Simulation summary

We ran r2SCAN, of the electrons alone on RbBiTi2O6 [P4/mmm] and found that its linear birefringence is 0.116 and its index of refraction is 2.048.
We ran a learned potential, harmonic, on a structure that the potential relaxed and DFT didn't on CsRb2NaSe2 [Cmcm] (element: Cs) and found that its lowest Γ-point optical phonon frequency from a machine-learned potential (negative if imaginary) is 29 cm⁻¹, its highest zone-centre mode wavenumber from an ML force field neglecting LO/TO splitting is 194 cm⁻¹, its lowest phonon frequency at cell-doubling wavevectors from a machine-learning potential (negative if imaginary) is 19 cm⁻¹, its imaginary soft-mode frequency from an ML potential (most negative value, 0 if none) is 0 cm⁻¹, its MLIP maximum phonon frequency is 211 cm⁻¹ and its mean phonon frequency ⟨ω⟩ (MLIP) is 91 cm⁻¹.
When TlPb2BiO4 [P4mm] is calculated with HSE06 with spin-orbit coupling, the HSE06+SOC band gap indirectness (E_dir − E_g) is 0.16 eV and the HSE06 VBM valley splitting is 20 meV.
When CuC4N3 [Pmn21] is calculated with r2SCAN meta-GGA, the electronic contribution to the dielectric constant is 3.73.
We ran r2SCAN meta-GGA on CaPd5 [P6/mmm] and found that its solar absorptance of a flat surface is 33 %, its −ε_1/ε_2 at 800 nm is 0.69, its power reflection coefficient at 800 nm is 72 %, its daylight transmittance at a film thickness of 10 nm is 27 %, its polarization-dependent reflectance difference (800 nm) is 6 points and its intermediate principal plasma energy normalized to the largest is 0.81.
When TaRuAs [F-43m] is calculated with r2SCAN meta-GGA, the electronic contribution to the dielectric constant is 17.97, the min. optical phonon freq. is 179 cm⁻¹, the highest zone-centre vibrational frequency including the LO shift is 305 cm⁻¹, the maximum refractive index n over all polarization directions is 4.24 and the average transverse effective charge of ruthenium is -6.91 e.
When Ta2S [P4/nmm] is calculated with r2SCAN+rVV10, the current spin polarisation (positive for majority spin) is 0.0 %, the square root of the Fermi-surface average of v_F² is 3.52 10⁵ m/s, the smallest principal value of the plasma frequency tensor is 2.63 eV, the resistivity–mean free path product is 17.5 10⁻¹⁶ Ω m², the product of bulk resistivity and mean free path along the most favourable axis is 14.4 10⁻¹⁶ Ω m² and the product of bulk resistivity and mean free path along the least favourable axis is 30.8 10⁻¹⁶ Ω m².
When Cs2SnGeI6 [Cm] is calculated with r2SCAN+rVV10, the net magnetic moment μ is 0.00 Bohr magnetons per atom.
When CaZnGa4 [P-6m2] is calculated with DFT (PBE), the V/N is 20.4 Å3/atom.
We ran r2SCAN meta-GGA on Ba2Y5Mg6 [I4/mmm] and found that its calculated density is 3.48 g/cm³, its energy relative to the most stable decomposition products is 42 meV per atom, its E_coh per atom is 2.74 eV atom⁻¹ and its N(E_F) is 0.93 per eV per atom.
We ran HSE06+D3 on Sb2S2BrCl [Pmc21] and found that its calculated minimum direct energy gap is 2.53 eV, its calculated density is 4.76 g/cm³ and its energy relative to the most stable decomposition products is 1 meV per atom.
We ran anisotropic Eliashberg theory in PBEsol on LuZrRh2 [Fm-3m] and found that its T_c (aniso. Eliashberg) is 3.2 K.
When Sr5Au4 [P21/c] (wavelength: 633, thickness: 10) is calculated with DFT (PBEsol), the b* value is 27, the metric chroma (C*) is 28, the solar absorptance of a flat surface is 38 %, the daylight transmittance at a film thickness of 10 nm is 49 %, the hyperbolic window width ΔE is 0.00 eV and the polarization-dependent reflectance difference (633 nm) is 4 points.
When YCu2Be2Al [Cmmm] is calculated with r2SCAN meta-GGA, the r2SCAN resistivity of a square wire of width 8 nm at 300 K is 20.7 uOhm cm.
We ran r2SCAN meta-GGA on TbNi2CuSi6 [Cmcm] and found that its energy relative to the most stable decomposition products is 61 meV per atom and its N(E_F) is 0.20 per eV per atom.
When Li2MgZn [Fm-3m] is calculated with r2SCAN meta-GGA, the E_f is -0.08 eV atom⁻¹.